compound; space group; system; theory; Li vacancy migration barrier from a machine-learned potential [eV]
Li6Mg3N4; #156; ion: Li, by: vacancy; the learned potential PET-MAD (on structures that it relaxed and DFT didn't); 0.73